First-principles data

At the DFT-PBEsol level, Hg1 K1 Se1 (space group C2/m, No. 12) shows a ΔE$_{f}$ of -0.7 eV/atom. At the DFT-HSE06 level, Sr substituting for La (Sr$_{La}$) (site 1 of 3) in La5 S8 Y3 (space group R$\bar{3}$m, No. 166) (on 1 of 10 sublattice sites) shows a calculated E$_{gap}$ (HOMO-LUMO) of 0.000 eV. According to DFT-r2SCAN, Y substituting for Zr (Y$_{Zr}$) in Ir1 Ti1 Zr1 (space group C2/m, No. 12) (on 1 of 12 sublattice sites) has a unit cell dimension a of 8.994 Å, a lattice constant b of 5.394 Å, a c lattice constant of 5.528 Å, a mean distance between the dopant and its 16 nearest neighbours of 3.180 Å and a ΔV$_{atom}$/V$_{atom}$ of 0.730 %. According to DFT-HSE06, a (001)-oriented In9 Rh2 surface (space group P2$_{1}$/c, No. 14) (14.5 Å thick) has a near-Fermi-level density of states (DOS, window half-width ≈ 0.2 eV) of 0.283 states/eV per atom. According to DFT-r2SCAN, O substituting for P (O$_{P}$) (next to 3 Ca and 4 Zn) in Ca2 P3 Zn2 (space group P$\bar{1}$, No. 2) (on 1 of 12 sublattice sites) (remark: doubtful: the moment doesn't fit the electron count, so bands are partly filled on this k-mesh) has a net spin magnetisation per cell of 0.556 μB and a maximum site-projected spin moment of 0.046 μB. According to vdW-DF-cx, In4 N8 Sc3 Y1 (space group R3m, No. 160) (remark: doubtful: it includes the strain energy of another functional's geometry) has a ΔE$_{f}$ of -1.2 eV/atom. At the DFT-PBEsol level, Te substituting for Cl (Te$_{Cl}$) (site 2 of 2) in Au1 Cl2 I1 Rb4 (space group P2/m, No. 10) (on 1 of 8 sublattice sites) shows a net spin magnetisation per cell of 1 μB and a maximum site-projected spin moment of 0.717 μB. At the DFT (LDA) level, a film with its surfaces parallel to the (110) planes of O3 Sr1 Tc1 (thickness ≈ 10 Å, indices referred to the ordered cell, S substituted for the outermost O) shows a VBM depth below vacuum of 4.6 eV. According to DFT-r2SCAN, Cu2 In1 Mn1 (space group Fm$\bar{3}$m, No. 225) has a unit cell dimension a of 6.168 Å, a ρ of 8.401 g/cm3, a mean distance to the closest neighbouring atom of 2.671 Å and a min. internuclear distance of 2.671 Å. Experimentally, Cu2 In1 Mn1 (Fm-3m) has a = 6.18 Å (L2_1) and a density of 8.24 g/cm³ (Heusler). According to HLE17, a neutral Cu interstitial (Cu$_{i}$) in Ca1 F6 In1 V1 (space group P312, No. 149) (supercell of 27 atoms) has a net spin magnetisation per cell of 7 μB and a maximum site-projected spin moment of 2.252 μB. According to DFT-HSE06, LiBSe2 (space group I-42d) has a calculated energy gap of 2.8 eV. According to DFT-HSE06, a (10$\bar{1}$0)-oriented Pt3 Sr2 Zn6 surface (space group P$\bar{6}$2m, No. 189) (20.0 Å thick) has a calculated energy gap of 0.0 eV. According to DFT-HSE06, Ti substituting for Nb (Ti$_{Nb}$) in Mg1 Nb1 Pd6 (space group P4/mmm, No. 123) (on 1 of 4 sublattice sites) has a ΔE$_{sub}$ of -0.6 eV. At the DFT-PBEsol level, Cd1 Hg2 Se1 Te2 (space group Cmc2$_{1}$, No. 36) shows a polycrystalline shear modulus in the Voigt-Reuss-Hill approximation of 13.67 GPa, a Young's modulus (Voigt–Reuss–Hill average) of 37.19 GPa, a ν (Hill average) of 0.360, a longitudinal sound velocity v$_{l}$ (polycrystalline) of 2.937 km/s, a polycrystalline transverse sound velocity of 1.373 km/s and a Θ$_{D}$ (elastic) of 144.4 K. At the SG4 level, a (10$\bar{1}$0)-oriented Al6 Sc2 Y1 surface (space group P6/mmm, No. 191) (6.7 Å thick) (remark: doubtful: it includes the strain energy of another functional's geometry) shows a surface energy σ of 1.5 J m⁻². According to DFT-HSE06, a (10$\bar{1}$0)-oriented Mn1 Sn2 Y6 surface (space group P$\bar{6}$2m, No. 189) (20.9 Å thick) has a vacuum work function of 3.1 eV.